First-principles data

With HSE06@PBE, we obtain for MgInAlO4 in Imma a calculated band gap of 4.30 eV.
Calculations on Li<sub>2</sub>TaPO<sub>6</sub> in R3 with TPSS (remark: doubtful: it includes the strain energy of another functional's geometry) yield an energy of formation of -2.33 eV/atom.